First-principles data

Zn$_{4}$Se$_{3}$S (#215)
functional: MPB, on r²SCAN with the gap of HSE06
minimum pitch between two waveguides at 1550 nm: 1706 nm

Ga2GeO4 (Ama2)
functional: r2SCAN
net magnetic moment μ: 0.00 μB/atom

SnIr$_{2}$Y$_{2}$ (#15)
functional: r2SCAN
cell volume per atom: 21.6 A^3/atom

PtLaBa$_{2}$ (001) (#129)
functional: r²SCAN+rVV10
E$_{vac}$ − E$_{F}$: 2.56 eV

palmierite-type Nb$_{2}$Ba$_{3}$O$_{8}$
functional: MPB, on r²SCAN with the gap of HSE06
lower wavelength bound of a waveguide's anomalous-dispersion regime: 603 nm

HgBa$_{2}$I$_{6}$ (#14)
functional: r²SCAN+rVV10
frequency of the lowest Γ-point optical mode: 22 cm^-1
ω$_{max}$(Γ) with LO–TO splitting: 160 cm^-1

Zn2In2O5 (R3m)
functional: r2SCAN
net magnetic moment μ: 0.00 μB/atom

α-As$_{2}$Te$_{3}$ (#12)
functional: r²SCAN+rVV10
D$_{calc}$: 6.03 g/cc
ΔE vs. competing phases: -8 meV atom⁻¹
cohesion energy: 2.72 eV per atom
measured: density 6.25 g/cm³ (monoclinic), cohesive energy 2.64 eV per atom (heats of formation)

In$_{3}$AgAs$_{2}$Te$_{2}$ (#42)
functional: r²SCANh
heat of formation: -0.37 eV per atom

ZnCd$_{2}$S$_{3}$ (#36)
functional: HSE06
calculated energy gap: 2.54 eV

Sc3Te2S2 (C2/m)
functional: r²SCAN+rVV10
net magnetic moment μ: 0.00 μB/atom

HgMgSe$_{2}$ (#31)
functional: r²SCAN+rVV10
shear modulus G: 15 GPa
E-modulus: 40 GPa